DFT results

| Formula | Symmetry | Method | Result |
|---|---|---|---|
| Ba2ZnP2 | Ibam | r²SCAN+rVV10 | decomposition energy for Zn(s) release 0.59 eV per Zn atom |
| Rh3Zn5 | Cmmm | r2SCAN meta-GGA | decomposition energy for Zn(s) release 0.32 eV per Zn atom; mass fraction released as Zn in the first step 10.3 % |